DFT results

Y-Sc-Pd-Ga compound YScPd$_{4}$Ga$_{2}$ [P$\bar{6}$m2] by r²SCAN => DOS at the Fermi level 0.55 per eV per atom